Al on Zn's site with added H near the interface of amorphous HfO2 on amorphous InGaZn4O7, 0.1 Å into the amorphous InGaZn4O7 from interface 1 | r2SCAN (remark: one site in one model; not checked against measurements) | binding energy (positive if bound) relative to interstitial H 5.8 Å into the amorphous InGaZn4O7 (Fermi level at the VBM of amorphous InGaZn4O7): 0.48 eV | binding energy (positive if bound) relative to interstitial H 5.8 Å into the amorphous InGaZn4O7 (Fermi level at the CBM of amorphous InGaZn4O7): 0.48 eV